Task: estimate the r2SCAN meta-GGA result for KB$_{5}$C (P4mm, #99).
Answer: bulk modulus B$_{0}$ 156 GPa

Task: estimate the r²SCAN+rVV10 result for In$_{2}$ZnS$_{4}$ (P2$_{1}$/m, #11).
Answer: bulk modulus B$_{0}$ 47 GPa